N2H4* → NH2NH* + H* on Mo(110) precovered with 6.2 Br/nm² (1.12 nm² cell) was studied in harmonic transition-state theory on optB88-vdW//rev-vdW-DF2 (remark: the same calculation in rev-vdW-DF2 missed its lab check on clean surfaces' barriers; any barrier to entering the layer is left out), where its base-10 logarithm of the reaction probability per incident gas molecule at 300 °C, if not blocked by the layer equals 0.0. the reaction Ru(C6H6)(chd)* → Ru(chd)* + C6H6* on Ru(0001) precovered with 7.5 O per nm² (1.59 nm² cell, chd: 1,3-cyclohexadiene) was studied in harmonic transition-state theory on RPBE//rev-vdW-DF2 (remark: any barrier to entering the layer is left out; DFT didn't follow the whole path; the saddle is mainly another motion than the bond's breaking; may be too fast, as any rise to the separated fragments isn't counted), where its base-10 logarithm of the reaction probability per incident gas molecule at 300 °C, if not blocked by the layer equals -21.6.